Calculated properties

Within HSE06, a Ga<sub>Si</sub>-O<sub>i</sub> pair in 4H-silicon carbide in P6<sub>3</sub>mc (4H polytype, charge 0, spin 1/2, on the quasi-cubic site of Si, about Cs symmetry, nucleus: C with 4 Si at 1.86 to 1.90 Å, 2.83 Å from the atom with the most spin, mean of 2 alike) is found to have an isotropic ¹³C hyperfine coupling constant of 20.6 MHz, a dipolar ¹³C hyperfine coupling constant T (A∥ = a<sub>iso</sub> + 2T) of 3.79 MHz, an atomic spin population (Voronoi partitioning) of 0.035 electrons, a N<sub>s</sub>↑ − N<sub>s</sub>↓ in the atom's PAW sphere of 0.004 electrons and a p contribution to the site's PAW-sphere spin magnetisation of 0.018 electrons.